Formula; Method; Remark; Result
single Os atom adsorbed on Ru(10-10); PBEsol; functionals disagree on its spin; "shortest distance to an Ru atom at the most stable adsorption site 2.48 Å; vertical adatom height in the most favourable adsorption site, referenced to the clean surface's outermost atom 1.40 Å; Bader charge at the most stable site -0.15 e; absolute Hirshfeld spin moment of the adatom at its most stable site 0.00 μB"
Ta_1 on clean RuAl(110); rev-vdW-DF2; -; "shortest distance to an Ru atom at the transition state of the lowest-barrier hop 2.25 Å; height above the topmost atom of the clean surface at the saddle point of the lowest-barrier hop 1.74 Å; Bader charge at the transition state for the most favourable hop 0.24 e; adatom spin moment magnitude (Hirshfeld) at the lowest-barrier hopping saddle point 0.00 μB"